DFT results

| Crystal | Case | Functional | Remark | Result |
|---|---|---|---|---|
| adsorbed layer of NH on Al-terminated NiAl(100) | supercell area of 1.0 nm² | rev-vdW-DF2 | not checked against measurements; the surface itself rearranges | mean formation energy per adsorbate (6.0 per nm², against NH3(g) and H2(g)) -1.32 eV; mean formation energy per adsorbate (8.0 per nm², against NH3(g) and H2(g)) -1.23 eV; mean formation energy per adsorbate (12.1 per nm², against NH3(g) and H2(g)) -1.13 eV |
| Si-terminated (021) surface of C49-TiSi₂ (indexed with a < c < b) with a layer of adsorbed Cl atoms | supercell area of 1.36 nm² | rev-vdW-DF2 | not checked against measurements; the surface itself rearranges | mean formation energy per adsorbate (8.8 per nm², against Cl2(g)) -2.04 eV |
| N/HfN(100) adlayer system with atomic N on the mixed Hf/N termination | supercell area of 1.03 nm² | rev-vdW-DF2 | not checked against measurements; the surface itself rearranges; the program warned about an electronic state | mean formation energy per adsorbate (3.9 per nm², against N2(g)) 0.37 eV; mean formation energy per adsorbate (10.7 per nm², against N2(g)) 0.50 eV; mean formation energy per adsorbate (11.7 per nm², against N2(g)) 0.61 eV |
| layer of H adatoms on the (111) surface of Ir | supercell area of 1.03 nm² | RPBE//rev-vdW-DF2 | - | mean formation energy per adsorbate (15.5 per nm², against H2(g)) -0.29 eV; mean formation energy per adsorbate (17.4 per nm², against H2(g)) -0.25 eV; mean formation energy per adsorbate (21.3 per nm², against H2(g)) -0.19 eV; mean formation energy per adsorbate (23.3 per nm², against H2(g)) -0.16 eV |
| atomic H overlayer on the Al-Ir co-terminated (110) face of IrAl | supercell area of 1.02 nm² | r2SCAN+rVV10//rev-vdW-DF2 | not checked against measurements | mean formation energy per adsorbate (1.0 per nm², against H2(g)) -0.73 eV; mean formation energy per adsorbate (3.9 per nm², against H2(g)) -0.82 eV; mean formation energy per adsorbate (5.9 per nm², against H2(g)) -0.79 eV; mean formation energy per adsorbate (7.8 per nm², against H2(g)) -0.77 eV; mean formation energy per adsorbate (11.7 per nm², against H2(g)) -0.75 eV; mean formation energy per adsorbate (13.7 per nm², against H2(g)) -0.73 eV |
| SiH₃* adlayer on Ni–Si-terminated NiSi(010) (cell axes b < a < c) | supercell area of 1.16 nm² | rev-vdW-DF2 | not checked against measurements; at best metastable in rev-vdW-DF2 | mean formation energy per adsorbate (0.9 per nm², against SiH4(g) and H2(g)) -0.88 eV; mean formation energy per adsorbate (2.6 per nm², against SiH4(g) and H2(g)) -0.89 eV; mean formation energy per adsorbate (6.1 per nm², against SiH4(g) and H2(g)) -0.83 eV; mean formation energy per adsorbate (7.8 per nm², against SiH4(g) and H2(g)) -0.56 eV |
| an adlayer of EtCp on Si-terminated IrSi(011) (axes b < a < c) | 1.57 nm² cell | RPBE//rev-vdW-DF2 | not checked against measurements | mean formation energy per adsorbate (0.6 per nm², against CH4(g) and H2(g)) 7.88 eV; mean formation energy per adsorbate (1.3 per nm², against CH4(g) and H2(g)) 7.90 eV; mean formation energy per adsorbate (1.9 per nm², against CH4(g) and H2(g)) 7.91 eV; mean formation energy per adsorbate (2.5 per nm², against CH4(g) and H2(g)) 7.94 eV; mean formation energy per adsorbate (3.2 per nm², against CH4(g) and H2(g)) 8.10 eV; mean formation energy per adsorbate (3.8 per nm², against CH4(g) and H2(g)) 8.33 eV |
| CH adsorbed on Al/Co-terminated CoAl(110) | supercell area of 0.91 nm² | RPBE//rev-vdW-DF2 | not checked against measurements; the program warned about an electronic state | mean formation energy per adsorbate (6.6 per nm², against CH4(g) and H2(g)) 1.41 eV; mean formation energy per adsorbate (8.8 per nm², against CH4(g) and H2(g)) 1.60 eV; mean formation energy per adsorbate (11.0 per nm², against CH4(g) and H2(g)) 1.98 eV |
| OH adsorbed on N/Ti-terminated TiN(100) | supercell area of 1.07 nm² | RPBE//rev-vdW-DF2 | not checked against measurements | mean formation energy per adsorbate (12.1 per nm², against H2O(g) and H2(g)) -0.45 eV |
| an adlayer of MoCp on Si-terminated hexagonal MoSi2(10-11) | 1.07 nm² cell | rev-vdW-DF2 | not checked against measurements; the surface itself rearranges; may be far too high, as forms that rebuild the surface were set aside | mean formation energy per adsorbate (5.6 per nm², against Mo(s), CH4(g) and H2(g)) 5.79 eV |
| chlorine adatom layer on the aluminum-terminated RuAl(100) surface | supercell area of 1.07 nm² | r2SCAN+rVV10//rev-vdW-DF2 | not checked against measurements; a forced packing, past saturation | mean formation energy per adsorbate (14.9 per nm², against Cl2(g)) -1.32 eV |
| NH₂ adsorbed on Al/Sc-terminated Al₃Sc(111) | supercell area of 1.16 nm² | optB88-vdW//rev-vdW-DF2 | not checked against measurements; the surface itself rearranges; at best metastable in rev-vdW-DF2 | mean formation energy per adsorbate (13.8 per nm², against NH3(g) and H2(g)) -0.36 eV |
| CN adsorbed on Ru/Si-terminated CsCl-type RuSi(110) | supercell area of 0.97 nm² | r2SCAN+rVV10//rev-vdW-DF2 | not checked against measurements | mean formation energy per adsorbate (1.0 per nm², against CH4(g), NH3(g) and H2(g)) 2.94 eV; mean formation energy per adsorbate (3.1 per nm², against CH4(g), NH3(g) and H2(g)) 3.00 eV; mean formation energy per adsorbate (4.1 per nm², against CH4(g), NH3(g) and H2(g)) 3.00 eV |
| atomic Cl overlayer on the Al-Rh co-terminated (110) face of RhAl | supercell area of 1.01 nm² | RPBE//rev-vdW-DF2 | not checked against measurements; at best metastable in rev-vdW-DF2 | mean formation energy per adsorbate (10.9 per nm², against Cl2(g)) -0.96 eV |
| an adlayer of atomic B on Mo(110) | 1.12 nm² cell | rev-vdW-DF2 | - | mean formation energy per adsorbate (0.9 per nm², against BH3(g) and H2(g)) -0.97 eV; mean formation energy per adsorbate (5.3 per nm², against BH3(g) and H2(g)) -1.44 eV; mean formation energy per adsorbate (10.7 per nm², against BH3(g) and H2(g)) -1.45 eV; mean formation energy per adsorbate (22.3 per nm², against BH3(g) and H2(g)) -1.42 eV; mean formation energy per adsorbate (23.2 per nm², against BH3(g) and H2(g)) -1.41 eV |
| adlayer of ZrCp on Si-terminated ZrSi2(021) (axes c < a < b) | supercell area of 1.53 nm² | r2SCAN+rVV10//rev-vdW-DF2 | not checked against measurements | mean formation energy per adsorbate (5.2 per nm², against Zr(s), CH4(g) and H2(g)) 4.63 eV |